Computed values

Crystal	Symmetry	System	Functional	Mean density of states in a window of roughly ±0.2 eV centred on EF [states/eV per atom]
SrAlSi	P4/nmm	on the lattice of CaAlSi	rev-vdW-DF2	0.700